Relaxed structures from a DFT study of Rh on Cd's site in Mg3CdTe4 (P-43m)

They can include metastable forms and reference structures, such as a clean host or a free molecule. Learned potentials proposed many of the starting structures, and made any amorphous part.

A periodic cell (Cd5Mg18RhTe24, charge +1, net moment 2 μB), relaxed in r2SCAN+rVV10:
48
Lattice="6.4584 -6.4584 6.4584 6.4584 -6.4584 -6.4584 6.4584 12.9167 0" pbc="T T T"
Rh 6.456 -6.456 -6.443
Te 8.031 -4.884 -5.056
Te 11.332 4.894 -5.058
Te 11.297 -1.628 -4.83
Te 8.072 1.631 -4.83
Mg 9.672 -6.498 -3.323
Mg 6.434 -3.247 -3.316
Mg 12.934 3.25 -3.319
Mg 9.697 6.503 -3.322
Mg 9.685 0.003 -3.244
Te 4.845 -4.844 -1.683
Te 11.215 -4.846 -1.691
Te 8.102 -1.701 -1.696
Te 11.272 1.703 -1.696
Te 8.157 4.845 -1.691
Te 14.529 4.842 -1.687
Te 14.483 -1.628 -1.612
Te 4.889 1.627 -1.608
Te 1.575 -1.573 -1.378
Te 17.795 1.575 -1.373
Mg 16.073 -3.287 -0.074
Mg 3.298 3.288 -0.073
Cd 6.459 -6.46 0.009
Cd 12.853 -6.433 -0.004
Mg 9.671 -3.258 0.008
Cd 6.514 -0.068 -0.005
Cd 12.859 0.063 -0.008
Mg 9.7 3.258 0.007
Cd 6.522 6.43 -0.003
Mg 3.309 -3.307 0.057
Mg 16.061 3.308 0.062
Te 11.268 -1.632 1.612
Te 8.101 1.635 1.612
Te 11.218 -8.045 1.68
Te 8.082 -4.851 1.68
Te 4.886 -1.706 1.673
Te 14.48 1.704 1.672
Te 11.29 4.851 1.68
Te 8.155 8.048 1.68
Mg 12.924 -3.203 3.216
Mg 9.686 0.002 3.209
Mg 6.443 3.205 3.215
Mg 9.662 -6.421 3.341
Mg 6.5 -3.275 3.333
Mg 12.872 3.274 3.333
Mg 9.711 6.422 3.34
Te 8.083 -1.592 4.848
Te 11.29 1.592 4.851

A periodic cell (Cd5Mg18RhTe24, charge +1, net moment 4 μB), relaxed in r2SCAN+rVV10:
48
Lattice="6.4584 -6.4584 6.4584 6.4584 -6.4584 -6.4584 6.4584 12.9167 0" pbc="T T T"
Te 7.982 -4.927 -4.906
Te 11.389 4.931 -4.905
Te 11.278 -1.654 -4.824
Te 8.092 1.654 -4.824
Mg 9.703 -6.488 -3.259
Mg 9.668 6.491 -3.257
Mg 6.435 -3.223 -3.249
Mg 9.686 0.001 -3.246
Mg 12.935 3.223 -3.25
Te 8.099 -8.096 -1.655
Te 11.252 -4.826 -1.658
Te 8.102 -1.662 -1.663
Te 11.272 1.66 -1.661
Te 8.12 4.824 -1.66
Te 14.529 -1.614 -1.615
Te 4.845 1.614 -1.613
Te 11.276 8.096 -1.649
Rh 12.91 -12.912 0.001
Cd 6.46 -6.462 -0.004
Cd 12.896 -6.428 -0.001
Mg 3.238 -3.226 0.007
Mg 9.687 -3.23 0.005
Mg 16.132 -3.216 -0.012
Cd 6.502 -0.024 -0.001
Cd 12.874 0.021 0.001
Mg 3.24 3.216 -0.013
Mg 9.684 3.229 0.005
Mg 16.133 3.228 0.011
Cd 6.478 6.425 -0.001
Te 11.259 -8.081 1.635
Te 8.09 -4.842 1.644
Te 4.851 -1.663 1.634
Te 11.269 -1.629 1.643
Te 8.1 1.631 1.642
Te 14.519 1.666 1.638
Te 11.281 4.842 1.643
Te 8.111 8.086 1.631
Mg 6.498 -3.229 3.247
Mg 12.907 -3.224 3.233
Mg 9.684 0.001 3.249
Mg 6.461 3.225 3.234
Mg 9.692 -6.44 3.256
Mg 12.871 3.231 3.25
Mg 9.678 6.442 3.251
Te 4.935 -4.915 4.905
Te 8.086 -1.63 4.861
Te 11.284 1.628 4.862
Te 14.427 4.923 4.91

A periodic cell (Cd5Mg18RhTe24, charge +3), relaxed in r2SCAN+rVV10:
48
Lattice="6.4584 -6.4584 6.4584 6.4584 -6.4584 -6.4584 6.4584 12.9167 0" pbc="T T T"
Te 7.916 -5.007 -5.028
Te 11.42 4.978 -4.996
Te 11.255 -1.69 -4.841
Te 8.096 1.664 -4.837
Mg 9.678 -0.013 -3.284
Mg 9.728 -6.563 -3.219
Mg 6.351 -3.2 -3.231
Mg 12.98 3.173 -3.226
Mg 9.625 6.537 -3.213
Te 11.218 -4.819 -1.687
Te 8.108 -1.698 -1.719
Te 11.251 1.655 -1.702
Te 8.133 4.797 -1.672
Te 14.485 -1.61 -1.615
Te 4.882 1.587 -1.611
Te 14.549 4.795 -1.65
Te 11.264 8.092 -1.638
Te 17.884 1.47 -1.462
Te 1.472 -1.454 -1.449
Mg 16.081 -3.266 -0.106
Mg 3.281 3.254 -0.126
Cd 12.877 -6.375 -0.017
Mg 9.687 -3.217 -0.01
Cd 6.544 -0.069 -0.017
Cd 12.833 0.037 -0.002
Rh 19.343 -0.011 0.006
Mg 9.673 3.191 -0.008
Cd 6.478 6.364 -0.003
Cd 12.911 6.441 -0.007
Mg 16.104 3.262 0.079
Mg 9.71 9.635 0.076
Te 11.251 -8.047 1.633
Te 8.078 -4.837 1.607
Te 4.855 -1.678 1.636
Te 11.264 -1.633 1.635
Te 8.097 1.606 1.635
Te 11.277 4.817 1.609
Te 8.105 8.039 1.641
Te 14.497 1.671 1.652
Mg 9.701 -6.357 3.219
Mg 6.554 -3.221 3.224
Mg 12.906 -3.217 3.211
Mg 9.686 -0.009 3.237
Mg 6.453 3.2 3.205
Mg 12.801 3.217 3.241
Mg 9.664 6.346 3.222
Te 8.052 -1.606 4.863
Te 11.303 1.592 4.873

A periodic cell (Cd5Mg18RhTe24, charge -1, net moment 2 μB), relaxed in r2SCAN+rVV10:
48
Lattice="6.4584 -6.4584 6.4584 6.4584 -6.4584 -6.4584 6.4584 12.9167 0" pbc="T T T"
Te 7.936 -4.971 -4.989
Te 11.431 4.977 -4.987
Te 11.272 -1.65 -4.831
Te 8.095 1.651 -4.831
Mg 9.604 -6.436 -3.324
Mg 6.477 -3.301 -3.322
Mg 12.891 3.305 -3.322
Mg 9.765 6.44 -3.322
Mg 12.904 -3.238 -3.222
Mg 9.685 0.002 -3.232
Mg 6.463 3.239 -3.221
Te 11.232 -4.84 -1.663
Te 8.085 -1.674 -1.669
Te 11.288 1.675 -1.668
Te 8.14 4.839 -1.664
Te 4.846 -4.844 -1.648
Te 14.542 -1.653 -1.617
Te 4.83 1.652 -1.612
Te 14.526 4.846 -1.65
Te 1.682 -1.677 -1.511
Te 17.695 1.673 -1.502
Mg 9.631 -9.632 0.03
Cd 6.458 -6.458 0.016
Cd 12.886 -6.45 -0.006
Mg 9.659 -3.254 0.018
Cd 6.456 -0.036 -0.014
Cd 12.919 0.033 -0.016
Mg 9.713 3.254 0.018
Cd 6.486 6.447 -0.005
Mg 9.739 9.632 0.031
Mg 16.208 -3.167 0.056
Mg 3.162 3.17 0.054
Te 11.277 -1.628 1.621
Te 8.093 1.631 1.623
Te 11.264 -8.059 1.665
Te 8.078 -4.834 1.696
Te 4.849 -1.651 1.667
Te 14.52 1.652 1.666
Te 11.291 4.838 1.695
Te 8.105 8.061 1.666
Mg 9.686 0.002 3.24
Mg 9.654 -6.491 3.322
Mg 6.414 -3.265 3.325
Mg 12.953 3.265 3.322
Mg 9.718 6.496 3.324
Te 8.097 -1.626 4.846
Te 11.275 1.628 4.85
Rh 12.919 6.454 6.195

A periodic cell (Cd5Mg18RhTe24, charge -3), relaxed in r2SCAN+rVV10 with forces of up to 0.14 eV/Å left:
48
Lattice="6.4584 -6.4584 6.4584 6.4584 -6.4584 -6.4584 6.4584 12.9167 0" pbc="T T T"
Rh 12.891 6.401 -6.417
Te 7.897 -4.952 -4.926
Te 11.426 4.904 -4.884
Te 11.248 -1.651 -4.841
Mg 9.566 -6.376 -3.3
Mg 6.493 -3.296 -3.274
Mg 12.893 3.278 -3.26
Mg 9.782 6.373 -3.274
Mg 12.911 -3.211 -3.224
Mg 9.68 0.01 -3.234
Mg 6.44 3.195 -3.211
Te 11.278 -4.836 -1.65
Te 14.623 -1.653 -1.669
Te 4.734 1.631 -1.654
Te 8.142 -8.131 -1.626
Te 8.07 -1.614 -1.633
Te 11.303 1.605 -1.622
Te 8.067 4.824 -1.637
Te 11.236 8.128 -1.628
Mg 9.812 -9.81 -0.113
Cd 12.915 6.455 -0.063
Mg 9.552 9.788 -0.106
Cd 12.899 -6.516 0.008
Mg 9.661 -3.251 -0.015
Cd 6.378 0.005 -0.014
Cd 12.978 -0.045 -0.014
Mg 9.699 3.241 -0.015
Cd 6.436 6.508 0.008
Mg 16.258 -3.158 0.078
Mg 3.092 3.136 0.091
Te 11.247 -8.13 1.648
Te 8.075 -4.819 1.638
Te 14.551 -4.812 1.61
Te 11.276 -1.652 1.626
Te 4.745 -1.614 1.617
Te 8.074 1.636 1.616
Te 14.615 1.586 1.607
Te 11.287 4.813 1.629
Te 8.109 8.105 1.645
Mg 6.319 -3.285 3.234
Mg 9.67 -0.007 3.235
Mg 13.037 3.259 3.212
Mg 9.565 -6.582 3.269
Mg 9.797 6.567 3.269
Te 8.075 -1.681 4.781
Te 11.276 1.667 4.767
Te 5.027 -4.989 4.932
Te 14.34 4.944 4.912

A periodic cell (Cd5Mg18RhTe24, charge -2, net moment 1 μB), relaxed in r2SCAN+rVV10:
48
Lattice="6.4584 -6.4584 6.4584 6.4584 -6.4584 -6.4584 6.4584 12.9167 0" pbc="T T T"
Te 7.974 -4.869 -4.974
Te 11.32 4.877 -4.957
Te 11.282 -1.614 -4.834
Mg 9.574 -6.413 -3.361
Mg 6.461 -3.283 -3.329
Mg 12.861 3.284 -3.339
Mg 9.742 6.412 -3.326
Mg 12.895 -3.231 -3.233
Mg 9.664 -0.002 -3.227
Mg 6.451 3.219 -3.225
Te 11.232 -4.848 -1.68
Te 8.058 -1.656 -1.651
Te 11.284 1.641 -1.653
Te 8.103 4.833 -1.653
Te 14.539 4.813 -1.684
Te 11.278 8.078 -1.667
Te 14.56 -1.665 -1.647
Te 4.799 1.64 -1.633
Te 11.405 -11.393 -1.453
Te 8.019 11.332 -1.517
Mg 16.167 3.182 -0.085
Mg 9.656 9.701 -0.067
Cd 12.858 -6.507 -0.029
Mg 9.651 -3.262 -0.006
Mg 16.169 -3.231 0.048
Cd 6.412 -0.031 0
Cd 12.947 0.006 -0.023
Mg 3.176 3.208 0.046
Mg 9.705 3.25 0.001
Cd 12.914 6.443 -0.037
Cd 6.5 6.49 0.02
Rh 6.482 12.848 0.036
Te 11.216 -8.094 1.631
Te 14.505 -4.858 1.615
Te 4.809 -1.669 1.65
Te 11.279 -1.645 1.604
Te 8.082 1.634 1.614
Te 14.542 1.645 1.626
Te 8.069 -4.841 1.655
Te 11.29 4.828 1.661
Te 8.147 8.082 1.673
Mg 9.693 0.002 3.215
Mg 9.609 -6.528 3.306
Mg 6.38 -3.307 3.311
Mg 12.985 3.274 3.296
Mg 9.781 6.517 3.339
Te 8.094 -1.634 4.793
Te 11.285 1.623 4.818

A periodic cell (Cd5Mg18RhTe24, net moment 3 μB), relaxed in r2SCAN+rVV10:
48
Lattice="6.4584 -6.4584 6.4584 6.4584 -6.4584 -6.4584 6.4584 12.9167 0" pbc="T T T"
Rh 6.453 -6.455 -6.455
Te 8.01 -4.91 -4.907
Te 11.36 4.912 -4.907
Te 11.274 -1.649 -4.836
Te 8.096 1.65 -4.835
Mg 9.659 -6.474 -3.259
Mg 6.45 -3.256 -3.261
Mg 12.92 3.256 -3.261
Mg 9.712 6.477 -3.26
Mg 9.686 0.001 -3.246
Te 11.256 -4.833 -1.658
Te 8.095 -1.656 -1.664
Te 11.278 1.655 -1.662
Te 8.118 4.833 -1.66
Te 4.813 -4.81 -1.627
Te 14.536 -1.63 -1.629
Te 4.837 1.63 -1.627
Te 14.557 4.81 -1.63
Te 1.551 -1.55 -1.538
Te 17.814 1.557 -1.54
Mg 9.703 -9.704 0.009
Cd 12.894 -6.449 0
Mg 3.208 -3.21 0.008
Mg 9.684 -3.233 -0.003
Mg 16.163 -3.203 -0.002
Cd 6.467 -0.032 -0.004
Cd 12.906 0.029 -0.004
Mg 3.209 3.203 -0.002
Mg 9.687 3.232 -0.003
Cd 6.479 6.445 -0.001
Cd 12.915 6.457 -0.003
Te 8.091 -4.827 1.636
Te 11.279 -1.626 1.627
Te 8.091 1.627 1.628
Te 11.279 4.828 1.636
Te 11.262 -8.079 1.652
Te 4.837 -1.659 1.655
Te 14.533 1.661 1.655
Te 8.108 8.081 1.65
Mg 12.918 -3.221 3.225
Mg 9.686 0.002 3.235
Mg 6.453 3.223 3.226
Mg 9.661 -6.454 3.266
Mg 6.463 -3.26 3.265
Mg 12.908 3.262 3.266
Mg 9.71 6.456 3.264
Te 8.086 -1.629 4.836
Te 11.287 1.629 4.838

A periodic cell (Cd5Mg18RhTe24, charge +2, net moment 1 μB), relaxed in r2SCAN+rVV10:
48
Lattice="6.4584 -6.4584 6.4584 6.4584 -6.4584 -6.4584 6.4584 12.9167 0" pbc="T T T"
Te 7.916 -5.037 -5.049
Te 11.454 5.033 -5.045
Te 11.26 -1.676 -4.845
Te 8.11 1.676 -4.842
Mg 9.701 -6.54 -3.275
Mg 6.4 -3.241 -3.29
Mg 9.686 0 -3.267
Mg 12.976 3.236 -3.293
Mg 9.673 6.534 -3.274
Te 4.851 -4.847 -1.662
Te 11.209 -4.83 -1.689
Te 8.106 -1.703 -1.717
Te 11.271 1.7 -1.718
Te 8.161 4.826 -1.688
Te 14.534 4.832 -1.665
Te 14.485 -1.618 -1.614
Te 4.893 1.611 -1.606
Te 1.613 -1.573 -1.381
Te 17.767 1.563 -1.369
Mg 16.118 -3.232 -0.088
Mg 3.256 3.229 -0.092
Cd 6.465 -6.466 0.019
Cd 12.88 -6.383 -0.012
Mg 9.671 -3.239 0.005
Cd 6.534 -0.068 -0.007
Cd 12.837 0.053 -0.016
Mg 9.701 3.235 0.004
Cd 6.5 6.384 -0.007
Mg 3.335 -3.337 0.091
Mg 16.048 3.324 0.098
Te 11.265 -1.629 1.622
Te 8.105 1.628 1.622
Te 11.253 -8.035 1.656
Te 8.085 -4.845 1.667
Te 4.892 -1.699 1.67
Te 14.48 1.684 1.664
Te 11.294 4.837 1.665
Te 8.131 8.033 1.658
Mg 12.921 -3.205 3.212
Mg 9.686 0.001 3.228
Mg 6.447 3.205 3.21
Mg 9.697 -6.399 3.291
Mg 6.521 -3.267 3.312
Mg 12.857 3.252 3.307
Mg 9.69 6.391 3.293
Te 8.073 -1.602 4.864
Te 11.302 1.598 4.868
Rh 12.919 6.45 6.335

A periodic cell (Cd5Mg18RhTe24, charge -1, net moment 2 μB), relaxed in r2SCAN+rVV10:
48
Lattice="6.4584 -6.4584 6.4584 6.4584 -6.4584 -6.4584 6.4584 12.9167 0" pbc="T T T"
Rh 6.519 -6.286 -6.318
Te 11.359 4.939 -4.968
Te 8.18 -4.815 -4.779
Te 11.311 -1.604 -4.833
Te 8.117 1.648 -4.816
Mg 12.892 3.327 -3.309
Mg 9.747 6.451 -3.294
Mg 9.717 -6.459 -3.203
Mg 6.492 -3.261 -3.249
Mg 12.907 -3.223 -3.219
Mg 9.709 0.011 -3.218
Mg 6.463 3.234 -3.227
Te 11.308 1.678 -1.659
Te 8.116 4.845 -1.661
Te 8.101 -8.098 -1.623
Te 4.802 -4.791 -1.63
Te 11.309 -4.827 -1.59
Te 8.101 -1.623 -1.628
Te 14.532 -1.622 -1.628
Te 4.832 1.628 -1.635
Te 17.785 1.487 -1.544
Cd 6.453 -6.438 -0.011
Mg 9.682 -3.229 0.015
Mg 16.175 -3.18 0.017
Mg 3.173 -3.136 -0.04
Cd 6.447 -0.016 0.021
Cd 12.935 0.055 0.011
Mg 3.245 3.224 0.025
Mg 9.693 3.241 -0.01
Mg 16.183 3.173 -0.028
Cd 6.492 6.499 -0.013
Cd 12.921 -6.481 0.055
Te 11.288 -1.613 1.632
Te 8.093 1.643 1.635
Te 11.27 4.839 1.629
Te 8.107 8.13 1.633
Te 11.256 -8.107 1.669
Te 8.098 -4.83 1.654
Te 4.846 -1.667 1.671
Te 14.538 1.683 1.68
Mg 9.67 -0.008 3.244
Mg 9.688 6.488 3.245
Mg 9.622 -6.508 3.305
Mg 6.414 -3.321 3.307
Mg 12.928 3.316 3.297
Te 8.079 -1.654 4.843
Te 11.268 1.64 4.818
Te 14.388 4.973 4.969

A periodic cell (Cd5Mg18RhTe24, charge -2, net moment 1 μB), relaxed in r2SCAN+rVV10:
48
Lattice="6.4584 -6.4584 6.4584 6.4584 -6.4584 -6.4584 6.4584 12.9167 0" pbc="T T T"
Te 11.464 5.182 -4.911
Te 8.302 -4.989 -4.759
Te 11.3 -1.603 -4.841
Te 8.204 1.745 -4.844
Mg 6.122 -3.7 -3.738
Mg 12.95 3.452 -3.273
Mg 9.642 -0.031 -3.209
Mg 9.721 6.474 -3.226
Mg 9.738 -6.619 -3.084
Te 7.974 -1.771 -1.833
Te 4.849 1.656 -1.661
Te 11.294 1.695 -1.734
Te 11.333 -4.819 -1.63
Te 14.534 -1.619 -1.643
Te 8.066 4.832 -1.646
Te 11.254 8.083 -1.55
Te 14.71 4.624 -1.444
Cd 6.547 -6.518 -0.058
Mg 9.629 -3.185 -0.106
Mg 3.165 -3.101 -0.084
Cd 6.501 -0.094 -0.125
Cd 13.005 -6.39 0.025
Cd 12.912 0.09 -0.037
Mg 9.694 3.223 -0.037
Cd 6.447 6.525 -0.037
Mg 16.305 -2.999 0.064
Mg 3.237 3.166 0.05
Mg 10.149 -10.074 0.289
Rh 12.429 -11.857 0.535
Te 8.135 -4.812 1.593
Te 4.88 -1.648 1.618
Te 11.255 -1.598 1.573
Te 8.089 1.596 1.579
Te 11.267 4.821 1.597
Te 8.051 8.178 1.591
Te 11.288 -7.925 1.664
Te 14.497 1.646 1.712
Mg 9.611 6.468 3.139
Mg 6.478 -3.269 3.213
Mg 12.904 -3.208 3.178
Mg 9.688 0.017 3.241
Mg 6.47 3.218 3.188
Mg 9.592 -6.484 3.319
Mg 12.98 3.368 3.302
Te 11.3 7.981 4.66
Te 8.116 -1.657 4.848
Te 11.254 1.714 4.814
Te 7.944 -7.909 4.966

A periodic cell (Cd5Mg18RhTe24, charge -3), relaxed in r2SCAN+rVV10:
48
Lattice="6.4584 -6.4584 6.4584 6.4584 -6.4584 -6.4584 6.4584 12.9167 0" pbc="T T T"
Te 8.142 -5.005 -4.955
Te 11.485 4.811 -4.91
Te 8.105 1.67 -4.828
Mg 6.066 -3.721 -3.723
Mg 10.183 6.881 -3.701
Mg 9.611 -6.49 -3.187
Mg 9.647 -0.04 -3.227
Mg 6.52 3.32 -3.207
Mg 12.972 3.316 -3.164
Te 7.982 -1.773 -1.834
Te 8.255 4.995 -1.828
Te 11.295 -4.795 -1.669
Te 11.256 1.633 -1.663
Te 14.568 -1.62 -1.643
Te 4.864 1.716 -1.639
Te 8.301 -8.272 -1.475
Te 1.542 -1.508 -1.518
Te 4.845 -4.805 -1.444
Mg 9.617 -3.195 -0.092
Cd 6.502 -0.076 -0.134
Mg 9.662 3.326 -0.098
Cd 6.567 6.48 -0.121
Cd 6.584 -6.558 -0.037
Cd 12.912 -6.43 0.001
Mg 3.169 -3.118 -0.018
Cd 12.897 0.013 -0.015
Mg 16.21 -3.145 0.073
Mg 3.204 3.209 0.074
Mg 10.164 -10.151 0.362
Rh 12.06 -12.047 0.855
Te 8.091 1.654 1.544
Te 8.113 -4.787 1.625
Te 4.854 -1.574 1.633
Te 11.242 -1.646 1.604
Te 11.26 4.833 1.615
Te 4.875 4.893 1.581
Te 8.084 8.12 1.64
Te 11.24 -7.917 1.69
Te 14.382 1.686 1.676
Mg 6.419 -3.228 3.233
Mg 9.679 0.04 3.198
Mg 6.468 3.253 3.182
Mg 9.727 6.541 3.234
Mg 9.6 -6.432 3.348
Mg 12.935 3.366 3.326
Te 5.021 -4.978 4.785
Te 8.106 -1.612 4.825
Te 11.246 1.663 4.815

A periodic cell (Cd5Mg18RhTe24, charge -3, net moment 2 μB), relaxed in r2SCAN+rVV10:
48
Lattice="6.4584 -6.4584 6.4584 6.4584 -6.4584 -6.4584 6.4584 12.9167 0" pbc="T T T"
Te 11.592 4.925 -5.011
Te 8.195 -4.991 -4.797
Te 8.168 1.747 -4.833
Mg 10.277 7.029 -3.768
Mg 6.07 -3.624 -3.588
Mg 9.632 -0.039 -3.246
Mg 6.519 3.323 -3.199
Mg 12.967 3.36 -3.211
Mg 9.672 -6.549 -3.114
Te 7.967 -1.75 -1.808
Te 8.251 4.981 -1.818
Te 11.306 -4.784 -1.663
Te 14.537 -1.629 -1.663
Te 11.246 1.657 -1.722
Te 1.589 -1.529 -1.567
Te 4.872 1.697 -1.63
Te 4.849 -4.846 -1.364
Te 14.726 4.633 -1.442
Mg 9.602 -3.206 -0.092
Cd 6.474 -0.087 -0.087
Cd 12.846 0.014 -0.06
Mg 9.634 3.285 -0.113
Cd 6.537 6.429 -0.126
Cd 13.001 -6.343 -0.02
Mg 3.153 -3.145 -0.006
Mg 16.27 -3.07 0.042
Mg 3.186 3.153 0.069
Cd 13.022 6.328 0.052
Mg 10.065 -10.065 0.36
Rh 12.107 -11.821 0.845
Te 11.322 -7.86 1.625
Te 8.135 -4.811 1.641
Te 11.234 -1.663 1.591
Te 8.092 1.619 1.559
Te 11.241 4.751 1.627
Te 4.838 4.856 1.577
Te 8.028 8.11 1.619
Te 4.847 -1.625 1.664
Te 14.338 1.625 1.666
Mg 9.668 6.487 3.148
Mg 6.411 -3.302 3.245
Mg 9.677 -0.003 3.208
Mg 6.462 3.238 3.163
Mg 9.664 -6.46 3.313
Mg 12.944 3.312 3.337
Te 11.345 7.91 4.736
Te 8.095 -1.655 4.829
Te 11.233 1.638 4.824

A periodic cell (Cd5Mg18RhTe24, charge -2, net moment 1 μB), relaxed in r2SCAN+rVV10:
48
Lattice="6.4584 -6.4584 6.4584 6.4584 -6.4584 -6.4584 6.4584 12.9167 0" pbc="T T T"
Te 8.011 -4.87 -4.957
Te 11.354 4.897 -4.98
Te 11.3 -1.607 -4.831
Te 8.07 1.611 -4.831
Mg 9.603 -6.41 -3.34
Mg 6.49 -3.285 -3.32
Mg 12.875 3.304 -3.338
Mg 9.767 6.419 -3.338
Mg 12.901 -3.228 -3.221
Mg 9.686 0.004 -3.22
Mg 6.463 3.227 -3.221
Te 8.085 -8.086 -1.671
Te 4.829 -4.831 -1.662
Te 11.249 -4.847 -1.654
Te 11.296 1.663 -1.651
Te 8.12 4.844 -1.66
Te 8.081 -1.651 -1.642
Te 14.558 -1.652 -1.635
Te 4.812 1.649 -1.627
Te 11.369 -11.362 -1.462
Te 8.006 11.336 -1.488
Mg 3.211 -3.208 -0.06
Mg 16.16 3.208 -0.063
Cd 12.871 -6.504 0.004
Mg 9.66 -3.262 0.012
Rh 0.023 -0.003 0.014
Cd 6.426 -0.025 -0.001
Cd 12.946 0.023 -0.01
Mg 9.71 3.262 0.009
Cd 6.503 6.501 0.004
Cd 12.917 6.456 -0.019
Mg 16.176 -3.21 0.054
Mg 3.194 3.212 0.058
Te 11.283 -1.637 1.617
Te 8.088 1.641 1.62
Te 14.544 1.659 1.644
Te 11.225 -8.09 1.663
Te 8.079 -4.84 1.678
Te 4.825 -1.661 1.653
Te 11.288 4.841 1.675
Te 8.143 8.094 1.666
Mg 9.684 -0.001 3.227
Mg 9.609 -6.529 3.337
Mg 6.383 -3.298 3.322
Mg 12.978 3.286 3.309
Mg 9.762 6.53 3.338
Te 8.097 -1.636 4.816
Te 11.273 1.631 4.817

A periodic cell (Cd5Mg18RhTe24, charge -2, net moment 1 μB), relaxed in r2SCAN+rVV10:
48
Lattice="6.4584 -6.4584 6.4584 6.4584 -6.4584 -6.4584 6.4584 12.9167 0" pbc="T T T"
Te 8.015 -5.055 -5.021
Te 8.146 1.701 -4.84
Te 11.5 4.8 -4.778
Mg 6.126 -3.65 -3.648
Mg 10.025 6.698 -3.468
Mg 9.593 -6.479 -3.24
Mg 9.644 -0.053 -3.242
Mg 6.518 3.305 -3.222
Mg 13.021 3.23 -3.109
Te 7.974 -1.778 -1.84
Te 8.223 4.96 -1.767
Te 11.273 -4.796 -1.701
Te 11.262 1.597 -1.651
Te 4.859 1.705 -1.652
Te 14.602 -1.632 -1.643
Te 8.252 -8.188 -1.482
Te 4.842 -4.794 -1.461
Mg 9.629 -3.183 -0.103
Cd 6.498 -0.068 -0.143
Mg 9.687 3.298 -0.072
Cd 6.548 -6.508 0.025
Cd 12.94 -6.374 -0.025
Mg 3.136 -3.117 -0.038
Cd 12.92 -0.014 -0.018
Mg 3.158 3.171 0.032
Cd 6.535 6.443 -0.05
Mg 16.277 -3.126 0.055
Mg 9.999 -9.889 0.195
Rh 18.373 0.808 0.794
Te 8.104 1.632 1.547
Te 8.135 -4.772 1.631
Te 4.828 -1.571 1.6
Te 11.26 -1.645 1.6
Te 14.493 1.647 1.628
Te 4.836 4.826 1.588
Te 11.291 4.811 1.641
Te 11.293 -7.918 1.67
Te 8.118 8.087 1.655
Mg 6.477 -3.141 3.185
Mg 9.723 0.058 3.203
Mg 6.491 3.237 3.181
Mg 9.617 -6.456 3.334
Mg 13.006 3.313 3.293
Mg 9.775 6.519 3.264
Te 4.993 -4.807 4.775
Te 8.13 -1.574 4.82
Te 11.314 1.661 4.828
Te 7.982 -7.963 4.918

A periodic cell (Cd11Mg36RhTe48, charge +1, net moment 2 μB), relaxed in r2SCAN+rVV10:
96
Lattice="6.4584 12.9167 6.4584 6.4584 6.4584 -12.9167 -6.4584 12.9167 -6.4584" pbc="T T T"
Mg 3.24 12.883 -16.106
Te 1.613 17.762 -14.589
Te 4.802 20.995 -14.568
Te 4.809 27.424 -14.529
Rh 6.451 6.456 -12.894
Cd -0.031 12.945 -12.893
Cd 6.456 12.963 -12.908
Mg -3.229 16.145 -12.889
Mg 3.212 16.168 -12.94
Cd 0.002 19.38 -12.909
Cd 6.46 19.382 -12.901
Mg 3.222 22.588 -12.918
Cd 6.453 25.793 -12.89
Mg 3.187 9.72 -12.837
Te 4.828 11.313 -11.28
Te 1.637 14.569 -11.287
Te 8.098 14.569 -11.26
Te -1.63 17.747 -11.271
Te 4.8 17.753 -11.288
Te 1.628 21.012 -11.272
Te 4.811 24.17 -11.265
Te 8.113 20.992 -11.222
Te 8.093 27.419 -11.25
Mg 6.439 9.658 -9.752
Mg 3.223 12.936 -9.678
Mg 9.67 12.897 -9.692
Mg 6.425 16.15 -9.7
Mg 0.028 16.176 -9.681
Mg 3.222 19.383 -9.671
Mg 0.006 22.611 -9.672
Mg 6.449 22.588 -9.659
Mg 3.229 25.818 -9.676
Mg 6.471 29.075 -9.733
Mg -0.024 9.696 -9.646
Mg -3.248 12.954 -9.587
Mg 9.688 19.352 -9.604
Te 4.837 8.071 -8.13
Te 8.079 11.23 -8.132
Te 1.649 11.279 -8.092
Te -1.587 14.563 -8.073
Te 4.819 14.558 -8.082
Te 8.041 17.74 -8.073
Te 1.635 17.767 -8.05
Te 4.792 21.026 -8.06
Te 1.634 24.204 -8.064
Te 8.07 24.19 -8.053
Te 4.816 27.502 -8.116
Te 11.354 20.925 -7.876
Mg 3.248 9.674 -6.475
Cd 6.454 12.891 -6.483
Mg 9.624 16.093 -6.512
Mg -3.175 16.197 -6.503
Cd 0.025 6.428 -6.433
Mg -3.191 9.642 -6.353
Cd 0.047 12.918 -6.438
Mg 3.23 16.151 -6.438
Cd 0.008 19.412 -6.415
Cd 6.411 19.379 -6.434
Mg 3.211 22.618 -6.409
Te -4.885 14.468 -5.03
Te 11.36 17.793 -5.036
Te 1.649 8.095 -4.825
Te -1.596 11.287 -4.807
Te 4.831 11.269 -4.828
Te 8.088 14.53 -4.82
Te 1.657 14.551 -4.794
Te -1.622 17.734 -4.8
Te 4.806 17.742 -4.785
Te 8.055 21.009 -4.799
Te 4.78 24.231 -4.757
Te 1.621 21.054 -4.731
Mg -3.238 12.908 -3.274
Mg 9.706 19.383 -3.282
Mg 3.252 6.483 -3.223
Mg 0.032 9.69 -3.206
Mg 3.25 12.905 -3.215
Mg 0.011 16.133 -3.206
Mg 6.452 16.134 -3.221
Mg 3.211 19.365 -3.183
Mg 0.037 3.208 -3.138
Mg -0.04 22.628 -3.131
Te 8.127 17.733 -1.661
Te 1.647 4.866 -1.614
Te -1.642 8.111 -1.64
Te 4.832 8.113 -1.605
Te 1.651 11.291 -1.605
Te 4.83 14.547 -1.61
Te 1.641 17.709 -1.592
Te 4.814 20.996 -1.591
Te 1.548 24.272 -1.376
Mg 3.243 9.706 0.037
Cd 6.46 12.919 0.027
Mg 3.242 16.122 0.047
Te 4.836 11.303 1.699
Te 8.091 14.543 1.687
Te 4.857 17.692 1.694
